Calculated properties

formula	space group	system	functional	average volume per atom [Å³ per atom]
Sn<sub>2</sub>GeSiN<sub>4</sub>	I-4	-	PBEsol	14
V5MnFe4	P4/mmm	-	SevenNet-l3i5 (machine-learned potential)	12
RuPd<sub>3</sub>Ge<sub>4</sub>	Pm	+1% biaxial strain parallel to (001)	r2SCAN	16
In<sub>2</sub>SnC	P6<sub>3</sub>/mmc	-	HSE06	20